GGA-PBEsol run on LaPd2Ge2 (I4/mmm), (100) surface, 4.3 Å film finished: surface energy γ = 1.3 J/m^2